{"compound": "anatase TiO2", "system": "defect pair of magnesium incorporated on the titanium sublattice and fluorine incorporated on the oxygen sublattice (Mg(Ti)–F(O)), charge 0, spin 1/2, about C2v symmetry, nucleus: F with 1 Mg at 2.08 Å and 2 Ti at 2.08 Å, part of the defect, 4.25 Å from the atom with the most spin", "method": "r2SCAN on HSE06 geometries", "remark": "this charge is never the stable one; in a test radical the isotropic part was over 25% off the all-electron value", "Fermi contact hyperfine constant for ¹⁹F [MHz]": -0.11, "anisotropic ¹⁹F hyperfine constant b (A∥ = a + 2b) [MHz]": 0.77}
{"compound": "GaN", "system": "defect pair of fluorine in an interstitial position and scandium incorporated on the gallium sublattice (F(i)–Sc(Ga)), charge 0, spin 1/2, about Cs symmetry, nucleus: F with 1 Sc at 1.94 Å and 1 N at 2.17 Å, part of the defect, 2.17 Å from the atom with the most spin", "method": "hybrid DFT (HSE06)", "remark": "this charge is never the stable one; in a test radical the isotropic part was over 25% off the all-electron value", "Fermi contact hyperfine constant for ¹⁹F [MHz]": 317, "anisotropic ¹⁹F hyperfine constant b (A∥ = a + 2b) [MHz]": 146}
{"compound": "4H-SiC", "system": "defect pair of fluorine incorporated on the carbon sublattice and boron incorporated on the silicon sublattice (F(C)–B(Si)), 4H polytype, charge +1, spin 1/2, on the hexagonal site of Si and the quasi-cubic site of C, about C1 symmetry, nucleus: F with 2 Si at 1.83 to 1.85 Å, part of the defect, 2.57 Å from the atom with the most spin", "method": "DD-PBE0 on HSE06 geometries", "remark": "this charge is never the stable one", "Fermi contact hyperfine constant for ¹⁹F [MHz]": 1457, "anisotropic ¹⁹F hyperfine constant b (A∥ = a + 2b) [MHz]": 48.8, "net unpaired spin inside the atomic Voronoi polyhedron [electrons]": 0.105}
{"compound": "monoclinic ZrO2", "system": "defect pair of nitrogen incorporated on the oxygen sublattice and fluorine incorporated on the oxygen sublattice (N(O)–F(O)), charge +1, spin 1/2, on the O site with 3 Zr at a mean 2.09 Å and the O site with 3 Zr at a mean 2.09 Å, about C1 symmetry, nucleus: F with 3 Zr at 2.17 to 2.35 Å, part of the defect, 2.6 Å from the atom with the most spin", "method": "r2SCAN on HSE06 geometries", "remark": "this charge is never the stable one; in a test radical the isotropic part was over 25% off the all-electron value", "Fermi contact hyperfine constant for ¹⁹F [MHz]": -8.87, "anisotropic ¹⁹F hyperfine constant b (A∥ = a + 2b) [MHz]": -2.58}